At the r2SCAN level, NaHSe (R3m, No. 160) shows a volume of 19.2 Å³ per atom.
At the PBEsol level, Ti$_2$NbCuAl$_4$ (Pmmm, No. 47) shows a volume of 15.2 Å³ per atom.
According to HSE06+D3, HfRuI$_4$Br$_2$ (C2/m, No. 12) (remark: doubtful: the cell and its end members may not have kept one structure) has an energy of mixing from HfRuI6 and HfRuBr6 in the P-31m structure of 0.746 meV/atom.
At the r2SCAN level, BaGe$_2$Te$_3$ (P-3m1, No. 164) shows a calculated smallest direct gap of 1.334 eV.